Within r2SCAN, a (0 0 1) slab of CaBi2O4 (calcium bismuth oxide) (space group P1) is found to have a surface energy of 0.1 J/m2.
Within r2SCAN, the (11-21) surface of Co2Fe4TeSe5 (space group P-6m2) is found to have a surface energy of 0.5 J/m2.
A (0001) slab of TmLuO3 (thulium lutetium oxide) (space group R-3) was studied in r2SCAN+rVV10, where its surface energy equals 2.0 J/m2.
A (10-13) slab of Si2S (space group P63/mmc) was studied in r2SCAN+rVV10 (remark: perhaps lowered by a distortion), where its surface energy equals 0.7 J/m2.
A (0001) slab of tin diselenide (space group P-3m1) was studied in r2SCAN, where its surface energy equals 0.0 J/m2.
A (3 3 1) slab of intermetallic WMo2Tc (space group Fm-3m) was studied in r2SCAN, where its surface energy equals 3.2 J/m2.
A (0 0 1) slab of Li2In4AlAs3Se4 (space group I-4m2) was studied in r2SCAN+rVV10 (remark: may be polar), where its surface energy equals 1.1 J/m2.
Within r2SCAN, the (310) surface of CuAl2S4 (space group Fd-3m) (remark: perhaps lowered by a distortion) is found to have a surface energy of 0.5 J/m2.